Calculated properties

1. ZnS (space group P6_3mc, no. 186), +2% isotropic strain within the (0001) plane: r²SCAN static dielectric constant κ 8.9; vs experimental value: unstrained ZnS (sphalerite, F-43m): static permittivity = 7.9 (at radio frequency)
2. delta-AuSn: HSE12 calculated E_gap 0.00 eV; vs experimental value: band gap = 0 eV (B8_1, a metal, no gap)